Computed values

Calculations on the vanadium molybdenum phosphide VMoP<sub>2</sub> [P3m1] with r²SCAN yield a volume per atom of 13.9 Å³ per atom.
Calculations on Hf<sub>4</sub>SnS<sub>5</sub>Se<sub>5</sub> [P3m1] with HSE06+D3 yield a volume per atom of 24.3 Å³ per atom.